compound, case, functional, remark, electric quadrupole coupling constant C_Q of the O-17 nucleus [MHz]
amorphous InGaZnO4 of low density (5.24 g/cm³), "O atom (bonded to 2 In and 1 Ga; 2.80 Å from the defect) at an O vacancy holding one H (charge -1; as H on metal; the missing O was bonded to 1 In, 1 Ga and 1 Zn; nearest metals Zn at 1.6 Å, Ga at 2.1 Å, In at 2.7 Å, In at 3.6 Å and In at 3.7 Å)", LAK on r2SCAN geometries, "such values missed their lab check; a learned potential made the glass; metals trap two of the electrons, and in HSE06 such forms are almost never as stable as charge +1; includes a lasting rearrangement of the glass", 4.95